Calculated properties

With r2SCAN+rVV10, we obtain for the (021) surface of La3SbSe6 (space group Cmc21) (ending in Se over Sb, from the bulk band edges) an E_vac − E_CBM of 3.85 eV.